Calculated properties

amorphous indium zinc oxide with an atomic In:Zn ratio of 5:1, Zn atom (bonded to 3 O; to 4 O without the defect; 1.71 Å from the defect) at an O vacancy (charge 0; the missing O was bonded to 2 In and 1 Zn; nearest metals Zn at 1.7 Å, In at 2.1 Å, In at 2.5 Å, Zn at 2.7 Å and In at 3.0 Å) by r2SCAN meta-GGA (remark: not checked against measurements; a learned potential made the glass; it may ionize in a larger cell; with the core hole its sign may differ) → initial-state Zn 1s binding-energy shift (relative to its element's mean in the defect-free film) 0.83 eV, initial-state Zn 1s binding-energy shift (relative to the same atom without the defect) 0.92 eV
gaseous SbH2(NCO), name: dihydrido(isocyanato)antimony by G0W0@ωB97X-D3(BJ)//ωB97X-D3(BJ) (remark: not checked against measurements) → binding energy of occupied level 8 (counted from the highest, with levels of like energy grouped) 20.0 eV, binding energy of occupied level 9 (counted from the highest, with levels of like energy grouped) 28.6 eV, binding energy of occupied level 10 (counted from the highest, with levels of like energy grouped) 33.6 eV
Ta/Pd(111) (single adatom) by transition-state theory on RPBE (remark: the same calculation in r2SCAN+rVV10 missed its lab check on barriers; the program warned about an electronic state; the slab's magnetism may be an artefact; the prefactor is assumed, and may be tenfold off; only a scale, as the barrier is under 3 kT) → rate per path of hopping in the easiest direction (100 °C) 3.9e+11 s⁻¹, rate per path of hopping in the easiest direction (250 °C) 1.3e+12 s⁻¹, rate per path of hopping in the easiest direction (400 °C) 2.7e+12 s⁻¹
3C-SiC (F-43m), interstitial Mn, charge +1 by DFT (PBEsol) → on-site force constant of Mn (in any direction) 36.1 eV/Å²
Mg/Ta co-substituted Pca2₁ ZrO2 (Mg on 6.25% of cation sites, Ta on 12.5% of cation sites), relaxed lattice parameters and positions (zero stress), one Zr26Ta4Mg2O64 SQS, no configurational averaging by DFT (PBEsol) (remark: not checked against measurements) → calculated band gap (counting any defect levels) 3.46 eV
monoclinic HfO2, Sc substituting for Hf paired with In substituting for Hf, charge -1, spin 1/2, about C1 symmetry, nucleus: Sc with 7 O at 2.09 to 2.26 Å, part of the defect, 2.1 Å from the atom with the most spin by PBEsol on HSE06 geometries (remark: a lower, rearranged state exists) → net spin on the atom (in its Voronoi cell) -0.011 electrons
amorphous gallium zinc oxide with an atomic Ga:Zn ratio of 1:5, O atom (bonded to 2 Ga and 1 Zn; to 2 Ga and 2 Zn without the defect; 2.78 Å from the defect) at an O vacancy (charge +2; the missing O was bonded to 2 Ga and 1 Zn; nearest metals Zn at 2.3 Å, Ga at 2.9 Å, Ga at 2.9 Å, Zn at 3.0 Å and Zn at 3.2 Å) by HSE06 on r²SCAN geometries (remark: such values missed their lab check; a learned potential made the glass; includes a lasting rearrangement of the glass) → quadrupole coupling C_Q of ¹⁷O 6.15 MHz
alpha-quartz SiO2 (P3_221, no. 154), B substituting for Si paired with Al substituting for Si, ground-state configuration in each charge state by HSE06 hybrid DFT (remark: the pair may not be bound; energies and stresses disagree on it; not checked against measurements) → pressure coefficient of the transition level's height above the valence band (-1/-2) -20 meV/GPa, pressure coefficient of the transition level's depth below the conduction band (-1/-2) 125 meV/GPa
MoN(0001)/w-Al0.86Sc0.14N(0001)/MoN(0001) junction in short circuit with Mo termination of both electrodes, 8-cation-layer monodomain film, minority cations ordered in zigzag chains, sharp interfaces, NiAs-structure MoN electrodes strained to the film lattice by LDA on r²SCAN+rVV10 geometries (remark: the same calculation in r2SCAN+rVV10 missed its lab check; includes any change in the interface's bonding) → change in the electron barrier on polarization switching (pointing away from the electrode minus toward it) -0.55 eV
*Si3H8 → *SiH3SiH2 + *SiH3 on CoSi(100) (Co/Si-terminated, Si precoverage 13.7 nm⁻²), surface cell area 1.17 nm² by RPBE//rev-vdW-DF2 (remark: not checked against measurements) → reaction energy (each species adsorbed separately) -1.55 eV
α-GaN, Mn substituting for Ga paired with As substituting for N, charge +2, spin 1, about C3v symmetry, nucleus: Ga with 4 N at 1.93 to 1.95 Å, 5.82 Å from the atom with the most spin, mean of 6 alike by DD-PBE0 on HSE06 geometries (remark: the isotropic part lacks core polarization) → isotropic ⁶⁹Ga hyperfine coupling a 1.85 MHz, axial ⁶⁹Ga hyperfine coupling b (A∥ = a + 2b) 0.12 MHz
one Re atom on free-standing monolayer 1H-MoTe2 with one Mo vacancy by rev-vdW-DF2 on r²SCAN+rVV10 geometries (remark: not checked against measurements; a trap on the path costs more to leave; leaving the opening costs more) → barrier to pass through the sheet from where it lands 0.41 eV
2×1-reconstructed Ge(100) with each dimer atom terminated by one H, reaction Ge-H* + Si2Cl6 → Ge-Si(SiCl3)Cl2* + HCl (ligand exchange on a hydrogen-ended surface; SiCl3 = trichlorosilyl), 1.28 nm² surface cell by transition-state theory on rev-vdW-DF2//r²SCAN+rVV10 (remark: not checked against measurements) → log10 of the rate constant of crossing the barrier in s⁻¹ (from the adsorbed state, 300 °C) 0.7, log10 of the rate constant of crossing the barrier in s⁻¹ (from the adsorbed state, 400 °C) 2.6
indium phosphide (InP) (F-43m, no. 216), As on P's site at the P core of the 90° Shockley partial, Burgers vector 1/6⟨112⟩, line along ⟨110⟩, glide plane (111), core structure: glide set, with the double-period reconstruction, one defect per 16.7 Å of line by HSE06 on r²SCAN geometries (remark: the same calculation in r2SCAN missed its lab check in Si) → binding energy to the dislocation (positive if they attract, Fermi level 0.55 eV above the valence band) 0.10 eV, binding energy to the dislocation (positive if they attract, Fermi level 1.35 eV above the valence band) 0.10 eV
reactant adduct in the vapor-phase ligand-exchange step TiH3F + AlH3 → TiH4 + AlH2F, 2S+1 = 1 by r²SCAN-D4//ωB97X-D3(BJ) (remark: not checked against measurements) → enthalpy at 298 K relative to the separated reactants -160.8 kJ/mol
Si-Ge bond breaking by HF2⁻(aq) in SiGe modeled as a SiF3-Ge(GeH3)3 cluster, 3 additional explicit H₂O, etchant at 1 mol L⁻¹, associative reaction path by ωB97M-V/SMD//B3LYP-D4 (remark: this method missed its lab check; the change with temperature is unreliable; rough, as its top isn't a saddle; ωB97M-V's barriers for Ge and SiGe are far above those from measured etch rates) → Gibbs energy barrier at 80 °C (largest rise from the reactants or any minimum reached first) 41.7 kJ/mol, log10 of the Eyring rate per bond in s⁻¹ (80 °C, 1 mol/L of etchant) 6.7
wurtzite ZnO, S substituting for O paired with Na substituting for Zn, charge +3, C1 but nearly Cs symmetry, local vibrational mode: the 3rd highest of 6 found about its light atoms, mostly of atoms other than the defect's S, in a phonon gap by r2SCAN meta-GGA (remark: further local modes may be missing) → share of the mode's kinetic energy (on a Na 2.65 Å from the defect's S) 0.49, share of the mode's kinetic energy (on a nearby O) 0.29, share of the mode's kinetic energy (on the defect's S) 0.05
polar orthorhombic (Pca21) ZrO2 with N on 1.56% of the anion sites and H on 1.56% of the anion sites, stress-free, Zr32O62NH cell, uniform polarization reversal through the tetragonal structure by DFT (PBEsol) (remark: not checked against measurements) → switching barrier 38.4 meV per formula unit, energy of the reversed state relative to the start, with the dopants left in place 2.0 meV per formula unit, spontaneous polarization (half the charge switched along c) 52.9 μC/cm²
reaction cyclo[CH2CH2CH2CHCHCH]* → chd* + H* on Si/Ti-terminated Ti5Si3(0001), chd: 1,3-cyclohexadiene by rev-vdW-DF2 (remark: the program warned about an electronic state) → C-H distance in the transition state (breaking bond) 1.67 Å, magnitude of the transition state's imaginary frequency (rigid slab) 826 cm-1, net Bader charge on the adsorbate in the transition state -1.12 e, zero-point correction to the forward barrier -0.16 eV
gas-phase dissociation CoCp(CO)(NCMe) → Co(CO)(NCMe) + Cp, NCMe: acetonitrile by r²SCAN-D4//ωB97X-D3(BJ) (remark: not checked against measurements; a ground state's spin is unsure) → bond dissociation energy at 0 K 2.95 eV
bare (1-102) surface of α-Al2O3, ordered monolayer of the phosphonic acid C4H11O3P (R-PO(OH)2 → RPO3H* + H*, R = butyl, H* on a surface anion) by BEEF-vdW on rev-vdW-DF2 geometries (remark: this kind of calculation missed its lab check; at one density or more, protons moved, so the layer isn't quite the equation's product) → packing density with the lowest energy per molecule (out of 2.74 and 4.11) 2.74 molecules/nm²
amorphous ZrO2 on amorphous Al2O3, Zr atom (bonded to 6 O at 2.07 to 2.61 Å; 2.2 Å from the defect's centre; 1.6 Å into the amorphous ZrO2 from the interface) at an O vacancy (charge +1; spin moment 1 μB; 1.8 Å into the amorphous ZrO2 from the interface) in a stack by PBEsol ΔSCF on HSE06 geometries (remark: atoms' shifts narrowly missed their lab check; one small model of the interface; the mean of any spin-split line) → core-level Zr 3d binding-energy shift (relative to the mean line inside the amorphous ZrO2 without the defect) -0.59 eV
amorphous indium gallium oxide with an atomic In:Ga ratio of 1:2, H atom (of a hydroxyl; nearest O at 0.984 and 1.80 Å; its O has Ga at 1.88 Å (which has 4 O), Ga at 1.91 Å (5 O)) at interstitial H (charge +1; as a hydroxyl; nearest metals Ga at 2.6 Å, Ga at 2.6 Å, Ga at 2.7 Å, Ga at 3.1 Å and In at 3.3 Å) by r2SCAN meta-GGA (remark: such values missed their lab check, which had only other elements; a learned potential made the glass; includes a lasting rearrangement of the glass) → quadrupole coupling C_Q of ²H 0.232 MHz, field-gradient asymmetry η 0.08
Ru (P6_3/mmc, no. 194), O-P pair (interstitial O and P on Ru's site), supercell of 96 sites, d_pair = 1.66 Å, no host neighbors in common, CN(O–Ru) = 3 by r2SCAN meta-GGA → change in the relaxation volume on pairing -2.8 Å³, largest displacement of a host atom 0.11 Å, Bader charge of O -1.27 e, shortest O-Ru distance 2.04 Å, Bader charge of P 0.55 e, shortest P-Ru distance 2.27 Å